Within r2SCAN+rVV10, orthorhombic Rb$_3$InSb$_2$ (space group Ibam, #72) is found to have a volume of 42.5 A^3/atom.